DFT results

We ran r²SCAN+rVV10 on LaPtSn in F-43m and found that its largest atomic moment is 0.15 μB, its magnetisation is 0.12 T, its size of the spin polarisation at Fermi level is 70 % and its lead of parallel spins over the best other order is 9.7 meV per magnetic atom.